We ran DFT-PBEsol on a C-for-N substitution in a sheet of BN (25% C doping) and found that its E_vac − E_CBM is 5.4 eV.
When a sheet of SnGeSe2 (space group Pmc21) (1 layer) is calculated with rev-vdW-DF2 (remark: doubtful), the E_vac − E_CBM is 3.9 eV.